Simulation summary

Q: What does DFT-PBEsol give for amorphous Ta60Si15C25 (melt-quenched) (remark: some light atoms bonded to each other; a learned potential made the glass)?
A: The density is 13.6 g/cm³.